DFT results

Q: What does HSE06 with spin-orbit coupling where it matters, at 300 K give for calcite-type GaBO3?
A: The HSE06 electron DOS mass is 0.67 mₑ.

Task: estimate the HSE06 with spin-orbit coupling where it matters, at 300 K result for triclinic Sr3Ga4O9 in P-1, triclinic.
Answer: HSE06 electron DOS mass 0.39 mₑ

Task: estimate the HSE06 with spin-orbit coupling where it matters, at 300 K result for double perovskite Nd2MgTiO6 (remark: without spin-orbit coupling).
Answer: HSE06 electron DOS mass 2.20 mₑ

Task: estimate the HSE06 with spin-orbit coupling where it matters, at 300 K result for rhombohedral Mg2Ga2O5 in R3m, rhombohedral.
Answer: HSE06 electron DOS mass 0.30 mₑ

Task: estimate the HSE06 with spin-orbit coupling where it matters, at 300 K result for weberite-type Ho3TaO7 (remark: without spin-orbit coupling).
Answer: HSE06 electron DOS mass 1.51 mₑ

Q: What does HSE06 with spin-orbit coupling where it matters, at 300 K give for cubic PbZrO3?
A: The HSE06 electron DOS mass is 0.68 mₑ.

Task: estimate the HSE06 with spin-orbit coupling where it matters, at 300 K result for tetragonal Zn2GaPN4 in I-4, tetragonal.
Answer: HSE06 electron DOS mass 0.32 mₑ

Task: estimate the HSE06 with spin-orbit coupling where it matters, at 300 K result for thortveitite-type Sc2Ge2O7.
Answer: HSE06 electron DOS mass 0.56 mₑ

Q: What does HSE06 with spin-orbit coupling where it matters, at 300 K give for orthorhombic CuNbO3 in Cmcm, orthorhombic?
A: The HSE06 electron DOS mass is 0.98 mₑ.

Task: estimate the HSE06 with spin-orbit coupling where it matters, at 300 K result for TlPaO3 in Pm-3m.
Answer: HSE06 electron DOS mass 2.82 mₑ

Task: estimate the HSE06 with spin-orbit coupling where it matters, at 300 K result for monoclinic Bi2Ge2O7 in C2/m, monoclinic.
Answer: HSE06 electron DOS mass 0.58 mₑ

Task: estimate the HSE06 with spin-orbit coupling where it matters, at 300 K result for orthorhombic Ba4In6O13 in Iba2, orthorhombic.
Answer: HSE06 electron DOS mass 0.30 mₑ

Task: estimate the HSE06 with spin-orbit coupling where it matters, at 300 K result for 14H-SiC in P3m1, trigonal.
Answer: HSE06 electron DOS mass 1.15 mₑ

Q: What does HSE06 with spin-orbit coupling where it matters, at 300 K give for Ga3AlN4 in Pm?
A: The HSE06 electron DOS mass is 0.24 mₑ.

Q: What does HSE06 with spin-orbit coupling where it matters, at 300 K give for CaO?
A: The HSE06 electron DOS mass is 1.28 mₑ.

Task: estimate the HSE06 with spin-orbit coupling where it matters, at 300 K result for tetragonal PbZrO4 in I41/a, tetragonal.
Answer: HSE06 electron DOS mass 0.44 mₑ

Task: estimate the HSE06 with spin-orbit coupling where it matters, at 300 K result for γ-Ca2SiO4 in Pnma, orthorhombic.
Answer: HSE06 electron DOS mass 0.55 mₑ

Task: estimate the HSE06 with spin-orbit coupling where it matters, at 300 K result for cubic Sr3CdO4 in Pm-3m, cubic.
Answer: HSE06 electron DOS mass 0.24 mₑ

Q: What does HSE06 with spin-orbit coupling where it matters, at 300 K give for Ca2SnO4 in Pbam?
A: The HSE06 electron DOS mass is 0.39 mₑ.

Q: What does HSE06 with spin-orbit coupling where it matters, at 300 K give for BaSn(BO3)2 in R-3?
A: The HSE06 electron DOS mass is 0.70 mₑ.

Task: estimate the HSE06 with spin-orbit coupling where it matters, at 300 K result for LaV3O9 in P21/m.
Answer: HSE06 electron DOS mass 4.40 mₑ

Q: What does HSE06 with spin-orbit coupling where it matters, at 300 K give for Mg2GeO4 in Pnma?
A: The HSE06 electron DOS mass is 0.39 mₑ.

Q: What does HSE06 with spin-orbit coupling where it matters, at 300 K give for rhombohedral Zn2In2O5 in R3m, rhombohedral?
A: The HSE06 electron DOS mass is 0.23 mₑ.

Q: What does HSE06 with spin-orbit coupling where it matters, at 300 K give for rhombohedral YIn(BO3)2 in R-3, rhombohedral?
A: The HSE06 electron DOS mass is 0.60 mₑ.